Simulation summary

A Sn dopant on a Ti site in NiAs-type titanium(II) selenide (sublattice concentration 1/18) was studied in DFT-r2SCAN, where its mean density of states in a window of roughly ±0.4 eV centred on E$_F$ equals 0.724 states/eV per atom.
Within DFT (LDA), a (010)-oriented Sr$_2$Ag$_2$In surface in C2/c (slab thickness = 12.2 Å) is found to have a surface formation energy of 1.03 J/m^2.
A neutral Se vacancy (site 3 of 6) in HgZn$_5$Se$_6$ in P1 (24-atom cell, μ$_i$ = μ$_i$(pure element)) was studied in DFT-PBEsol, where its defect formation energy equals 1.69 eV.
The (110) surface of PtPd5Ag4 in P4/mmm (3.9 Å film) was studied in DFT-PBEsol, where its surface formation energy equals 1.66 J/m^2.